At the rev-vdW-DF2 level, Co(Me-amd)2 adsorbed on Co/Si-terminated CoSi2(110) (Me-amd: N,N'-dimethylacetamidinate) shows a shortest interfacial Co–Si bond, adsorbate Co to surface Si of 2.34 Å, a minimum Co-Co bond length between adsorbate and surface of 2.65 Å, a shortest interfacial N–Si bond, adsorbate N to surface Si of 1.88 Å, a shortest interfacial C–Co bond, adsorbate C to surface Co of 2.00 Å, a shortest interfacial N–Co bond, adsorbate N to surface Co of 2.02 Å and a maximum Co–N bond distance in the adsorbate of 2.08 Å.
According to ωB97X-D3(BJ), the transition state of the gas-phase abstraction Al(CH3)2Cl + NH2 → Al(CH2)(CH3)Cl + NH3 (doublet path) has an imaginary frequency magnitude of 1350 1/cm, an Al–N distance for the extra bond between the two reactants of 1.91 Å, a MBO of the extra Al–N bond between the two reactants of 0.77, a Hirshfeld group charge Q of the atoms originating from the first reactant of 0.05 e and a Nα − Nβ on the first reactant fragment of 0.89.
At the CCSD(T)//ωB97X-D3(BJ) level, the reaction of GeCl₄ with HBr to form GeBrCl₃ and HCl in the gas phase shows a H(products) − H(reactants) at 298 K of -7.0 kJ/mol.
At the r²SCAN on HSE06 geometries level, Y on Hf's site in HfZrO4 (Pc) (polar orthorhombic phase, Hf and Zr in alternate (001) planes, charge 0, spin 1/2, about C1 symmetry, nucleus: Hf with 7 O at 2.09 to 2.21 Å, 2.13 Å from the atom with the most spin) (remark: a lower, rearranged state exists; the defect's images may have set the spin's place; the isotropic part lacks core polarization) shows an A_iso(¹⁷⁷Hf) of -17.1 MHz and a dipolar ¹⁷⁷Hf hyperfine coupling constant T (A∥ = a_iso + 2T) of -0.52 MHz.
At the RPBE//rev-vdW-DF2 level, the H-elimination step cyclo[C(CHO)CHCHCHCH]* → cyclo[C(CO)CHCHCHCH]* + H* on an Ir(100) slab shows a forward activation barrier from the adsorbed reactant of 0.72 eV.
According to r²SCAN on r²SCAN+rVV10 geometries, the adsorbed product of the step O-H* + ZrCl4 → O-ZrCl3* + HCl on surface-hydroxylated anatase TiO₂(001) (4.7 OH_t/nm²) (adsorbed at an areal density of 0.78/nm²) (remark: the real surface's full reconstruction is left out; the product may have lower forms) has a ΔE_vac relative to the adsorbate-free surface of 0.48 eV.
At the RPBE//rev-vdW-DF2 level, AlI₃* on Al/Rh-terminated RhAl(110) with Rh* preadsorbed at 15.8 nm⁻² (surface cell area 1.01 nm²) (remark: the same calculation in rev-vdW-DF2 missed its lab check on clean surfaces; the surface itself rearranges; a bond is so stretched that an adsorbate may be little more than its pieces; an adsorbed state may be short-lived; it may split as it lands; a ligand has nearly left the adsorbed molecule) shows an adsorption energy ΔE_ads (exothermic negative) of -3.16 eV.
At the r²SCAN+rVV10//rev-vdW-DF2 level, the reaction Ru(Me-amd)2(CO)2* → Ru(Me-amd)(CO)2* + Me-amd* on Al-terminated RuAl(100) precovered with 14.9 Al per nm² (1.61 nm² cell, Me-amd: N,N'-dimethylacetamidinate) (remark: the same calculation in rev-vdW-DF2 missed its lab check on clean surfaces' barriers; the surface itself rearranges; the layer is metastable; DFT didn't follow the whole path) shows a forward activation barrier from the adsorbed reactant of 0.57 eV and a TS energy vs. gas-phase reactant of -1.95 eV.
According to HISS, the vacancy-hydrogen pair (V_{Ga}–Hᵢ) in beta-Ga₂O₃ (gallium site having 4 oxygen neighbours, mean distance 1.84 Å, excess of spin-up over spin-down worth 1 μB at charge +1 and 2 μB at charge 0, charge +1 relaxed to a metastable form) (remark: may be a broken-symmetry spin state; one charge is never the lowest (negative U); the spin is unsure; the carrier's state changes on the way, so the curve is extrapolated; from an extrapolated curve; such barriers missed their lab check, and real ones can be far lower) has a height of the crossing point above the initial-state minimum in the configuration coordinate diagram, electron capture at q = +1 of 0.89 eV.
At the DFT-r2SCAN level, an O atom (bonded to 2 In and 1 Ga; 2.99 Å from the defect) at interstitial H (charge -1; as a hydroxyl; nearest metals In at 2.4 Å, In at 2.5 Å, In at 2.7 Å, In at 2.9 Å and Ga at 3.2 Å) in amorphous InGaZnO_x (In/Ga/Zn molar ratio 10/1/1) (remark: such values missed their lab check; a learned potential made the glass; it may ionize in a larger cell; metals trap two of the electrons, and in HSE06 such forms are almost never as stable as charge +1; includes a lasting rearrangement of the glass) shows a ¹⁷O quadrupolar coupling constant C_Q of 4.92 MHz and a quadrupole asymmetry parameter η of 0.87.
According to HISS, an S vacancy near the interface of amorphous SiO2 on monolayer MoS2 (1.5 Å into the monolayer MoS2 from interface 1, at a site bonded to 3 Mo) (remark: one site in one model; a nearby site is lower; a lower state of another sort isn't counted; includes a wider rearrangement of the stack; not converged with the cell's size; a broken-symmetry spin state; the same calculation in HSE06 missed its lab check) has a trap level Et(-1/-2) measured from EV of the MoS₂ monolayer of 2.09 eV.
At the ωB97X-D3(BJ) level, gaseous Al(CH3)(OH)Cl shows a μ of 0.76 D.
At the r²SCAN+rVV10 on rev-vdW-DF2 geometries level, an ordered monolayer of the phosphonic acid C6H7O3P (R-PO(OH)2 → RPO3H* + ½ H2, R = phenyl) on bare WC(0001), ending in W (molecular coverage 3.42 nm⁻², 1 per periodic cell) (remark: this kind of calculation missed its lab check; such changes were mostly too negative) shows a work function shift ΔΦ on coating of -2.97 eV.
At the B3LYP-D4/C-PCM level, the first transition state in the aqueous cleavage of the Si-Si bond of Si(OH)-Si at a corner of a ten-atom cage cut from silicon and capped with H, as on a (111) face (a cluster model of silicon) by F⁻ with NH4⁺ (3 further explicit waters, etchant at 1 mol/L, its parts already together, associative path; at this point: Si-F forms) shows a silicon–silicon separation along the bond to the leaving group of 2.424 Å, an imaginary frequency magnitude of 123 1/cm, a forming Si–F bond distance of 2.163 Å and an angle θ between the incipient bond and the bond to the leaving group (LG) of 176 deg.
According to transition-state theory on rev-vdW-DF2//r²SCAN+rVV10, the etch step (*C)2(*CH)CH + H2O(g) → (*C)2(*CH)C(OH) + H2(g) (H2O replacing H) on diamond(100)-(2×1), with one H on each dimer atom (1.01 nm² surface cell) (remark: r2SCAN+rVV10 missed its lab check on barriers) has a common logarithm of the rate in s⁻¹ per empty site for crossing the barrier from the gas at 1 Torr and 25 °C of -61.2, a common logarithm of the rate in s⁻¹ per empty site for crossing the barrier from the gas at 1 Torr and 250 °C of -32.9, a common logarithm of the rate in s⁻¹ per empty site for crossing the barrier from the gas at 1 Torr and 600 °C of -17.5 and a log base 10 of the per-second reaction rate constant of the adsorbed species at 25 °C of -55.0.
At the HSE06 on r²SCAN geometries level, Ti migration by the vacancy mechanism in HfC (Fm-3m) (on Hf's site, paired with a vacancy of Hf) (remark: not checked against measurements; a lower path may be missing; a hybrid on so coarse a k-mesh is unreliable in a metal; activation energies built on it missed their lab check) shows a barrier to long-range 3D migration of 5.96 eV and a maximum saddle-point energy of the dopant-moving jumps, with the lowest dopant–vacancy pair as zero of 5.96 eV.